Simulation summary

compound & symmetry & case & theory & result \\
\hline
YScInN3 & Imm2 & - & hybrid DFT (HSE06) & theoretical minimum direct energy gap 2.681 eV \\
ZrSn3S8 & P2/m & isolated sheet, 1-layer slab & PET-OMat-S+D3(BJ) (machine-learned potential) & formation enthalpy -0.72 eV per atom \\